compound	case	theory	remark	result
amorphous InGaZnO4 of low density (5.53 g/cm³)	O atom (of a hydroxyl; neighbours Zn at 1.98 Å (which has 4 O), In at 2.15 Å (5 O), In at 2.49 Å (6 O); H at 1.020 Å; 1.02 Å from the defect) at interstitial H (charge +1; as a hydroxyl; nearest metals Zn at 2.3 Å, Ga at 2.5 Å, In at 2.6 Å, Zn at 2.8 Å and In at 2.9 Å), 1 eV broadening, energy scale calibrated to ZnO's measured peak	LAK with a full core hole on r2SCAN geometries	such values missed their lab check; a learned potential made the glass	E_onset (O K-edge, σ = 0.25 Mb) 533.27 eV; O K-edge absorption centroid position in the 528–548 eV window 539.51 eV; position of the 1st of 3 absorption peaks at the O K edge 534.7 eV; energy of the 2nd of 3 peaks in the O K-edge XANES 536.8 eV; O K-edge absorption peak energy (3rd of 3 peaks) 540.1 eV
a-GaZnO (Ga:Zn = 1:5)	O atom (neighbours Zn at 1.91 Å (which has 4 O), Zn at 1.97 Å (4 O), Zn at 1.99 Å (4 O), Zn at 2.05 Å (5 O)), quenched sample no. 1, free of defects, convolved with a 1 eV broadening function, energies calibrated on the observed peak of ZnO	r2SCAN with half a core hole	such values missed their lab check; a learned potential made the glass	E_onset (O K-edge, σ = 0.25 Mb) 531.80 eV; O K-edge absorption centroid position in the 528–548 eV window 538.94 eV; position of the 1st of 2 absorption peaks at the O K edge 534.7 eV; energy of the 2nd of 2 peaks in the O K-edge XANES 537.4 eV
a-InGaO (In:Ga = 1:2)	O atom (neighbours Ga at 1.84 Å (which has 4 O), Ga at 1.87 Å (5 O), Ga at 1.91 Å (4 O)), quenched sample no. 8, free of defects, convolved with a 1 eV broadening function, energies calibrated on the observed peak of ZnO	r2SCAN with a full core hole	such values missed their lab check; a learned potential made the glass	E_onset (O K-edge, σ = 0.25 Mb) 533.47 eV; O K-edge absorption centroid position in the 528–548 eV window 538.91 eV; position of the only O K-edge absorption peak 535.9 eV
amorphous indium gallium zinc oxide with an atomic ratio of In:Ga:Zn = 2:1:3	O atom (of a hydroxyl; neighbours Ga at 2.02 Å (which has 6 O), Zn at 2.08 Å (4 O); H at 0.987 Å; 0.99 Å from the defect) at interstitial H (charge +1; as a hydroxyl; nearest metals Zn at 2.3 Å, Ga at 2.5 Å, Ga at 2.6 Å, In at 2.6 Å and In at 2.9 Å), smeared by 1 eV, energy axis anchored to the peak position measured for ZnO	r2SCAN with a full core hole	such values missed their lab check; a learned potential made the glass	E_onset (O K-edge, σ = 0.25 Mb) 533.54 eV; O K-edge absorption centroid position in the 528–548 eV window 539.20 eV; position of the 1st of 2 absorption peaks at the O K edge 537.1 eV; energy of the 2nd of 2 peaks in the O K-edge XANES 540.6 eV